First-principles data

LAK gives B2 Si1 V5 (I4/mcm) a mean density of states in a window of roughly ±0.4 eV centred on EF of 0.373 states/eV per atom.

DFT-PBE predicts that IrPtCu₂Al₈ intermetallic (P422) has a mean density of states in a window of roughly ±0.4 eV centred on EF of 0.393 states/eV per atom and an energy of mixing ΔE_mix (reference states: PtCuAl₄ and IrCuAl₄, both in space group I422) of -0.364 meV/atom.

DFT-PBE gives tantalum tin sulfide (Ta₃SnS₆) (P6₃/mcm) a mean density of states in a window of roughly ±0.4 eV centred on EF of 0.256 states/eV per atom.

PBE+D3 predicts that S on the As site (SAs) in As1 Be1 Ge1 P1 (R3m) (25% S doping) has a mean density of states in a window of roughly ±0.4 eV centred on EF of 0.147 states/eV per atom.

DFT (LDA) gives a neutral S vacancy (next to 3 Mo) in ZrMoS4 (P-6m2) (54-atom cell) a mean density of states in a window of roughly ±0.4 eV centred on EF of 0.263 states/eV per atom.

WC predicts that Al on the Si site (AlSi) (next to 5 Si and 5 W) in Ge1 Si3 W2 (Aem2) (16.7% Al doping) has a mean density of states in a window of roughly ±0.4 eV centred on EF of 0.238 states/eV per atom.

DFT (LDA) predicts that a Pt substitutional (PtPd) in face-centered cubic Pd (site fraction 1/27) (remark: doubtful) has a mean density of states in a window of roughly ±0.4 eV centred on EF of 1.574 states/eV per atom.

DFT (r2SCAN) predicts that A15 Mo₃Ga has a mean density of states in a window of roughly ±0.4 eV centred on EF of 0.424 states/eV per atom.

DFT-PBE predicts that Ge on the Ga site (GeGa) in BaCu₂Ga intermetallic (R3̄m) (12.5% Ge doping) has a mean density of states in a window of roughly ±0.4 eV centred on EF of 0.524 states/eV per atom.

DFT (r2SCAN) predicts that neutral Fe on the Ni site (FeNi) (next to 4 Ni, 4 Pd and 4 Pt) in FePtPd₂Ni₄ intermetallic (P4mm) (simulation box of 32 atoms) has a mean density of states in a window of roughly ±0.4 eV centred on EF of 0.869 states/eV per atom, a spin polarisation of the electronic states near the Fermi level of -62.33 %, a total spin magnetic moment of the cell of 31.33 Bohr magnetons and a highest spin moment of any atom of 3.361 Bohr magnetons.

DFT (r2SCAN) predicts that a neutral vacancy on the S sublattice (VS) in Cd2 S1 Se1 (R3̄m) (simulation box of 28 atoms) has a mean density of states in a window of roughly ±0.4 eV centred on EF of 0.126 states/eV per atom.

DFT-PBEsol predicts that hafnium vanadium titanium oxide (HfV₂TiO₈) (Pm) has a mean density of states in a window of roughly ±0.4 eV centred on EF of 0.226 states/eV per atom and a spin polarisation of the electronic states near the Fermi level of 73.98 %.

DFT (LDA) predicts that Mo1 S2 Se2 V1 (P3m1) has a mean density of states in a window of roughly ±0.4 eV centred on EF of 0.359 states/eV per atom, a spin polarisation of the electronic states near the Fermi level of -12.04 % and a highest spin moment of any atom of 0.606 Bohr magnetons.

DFT (r2SCAN) gives Ga substituting for Al in Ti2AlN (P63/mmc) (25% Ga) a mean density of states in a window of roughly ±0.4 eV centred on EF of 0.420 states/eV per atom.

MS2 predicts that Al substituting for Si (site 1 of 4) in Si4CGe3 (R3m) (6.25% Al) has a mean density of states in a window of roughly ±0.4 eV centred on EF of 0.110 states/eV per atom.

DFT (LDA) gives BaGa₂Au₃ intermetallic (P3̄m1) a mean density of states in a window of roughly ±0.4 eV centred on EF of 0.407 states/eV per atom.

DFT-PBEsol gives Ge1 Ni2 Si1 (Pmc2₁) a mean density of states in a window of roughly ±0.4 eV centred on EF of 0.307 states/eV per atom.

DFT-PBE gives Zn on the Pt site (Zn_Pt) in Ti₂VPt intermetallic (Fm3̄m) (site fraction 1/8) a mean density of states in a window of roughly ±0.4 eV centred on EF of 0.970 states/eV per atom, a spin polarisation of the electronic states near the Fermi level of -41.36 %, a total spin magnetic moment of the cell of 8.584 Bohr magnetons and a highest spin moment of any atom of 1.302 Bohr magnetons.

DFT (r2SCAN) gives neutral Zr on the Hg site (ZrHg) (site 1 of 2) in ZrScHg₆ intermetallic (P6̄m2) (simulation box of 24 atoms) a mean density of states in a window of roughly ±0.4 eV centred on EF of 0.600 states/eV per atom.

DFT (r2SCAN) predicts that Mo (Im-3m) has a mean density of states in a window of roughly ±0.4 eV centred on EF of 0.597 states/eV per atom.

LAK gives a neutral vacancy on the W sublattice (VW) in tungsten molybdenum nitride (WMoN₂) (P6̄m2) (simulation box of 36 atoms) a mean density of states in a window of roughly ±0.4 eV centred on EF of 0.456 states/eV per atom.

DFT-PBE predicts that Mo on the W site (MoW) in C1 N1 Nb1 W1 (P3m1) (site fraction 1/9) has a mean density of states in a window of roughly ±0.4 eV centred on EF of 0.275 states/eV per atom.

PBEsol+D3(BJ) gives Bi on the Ge site (BiGe) (next to 3 Ge and 1 Si) in C1 Ge3 Si2 (P3m1) (site fraction 1/12) a mean density of states in a window of roughly ±0.4 eV centred on EF of 0.177 states/eV per atom.

DFT-PBE predicts that neutral Cr on the Ta site (CrTa) in chromium tantalum oxide (CrTaO₄) (Cmmm) (simulation box of 24 atoms) has a mean density of states in a window of roughly ±0.4 eV centred on EF of 0.215 states/eV per atom, a spin polarisation of the electronic states near the Fermi level of 100 %, a total spin magnetic moment of the cell of 13 Bohr magnetons and a highest spin moment of any atom of 2.796 Bohr magnetons.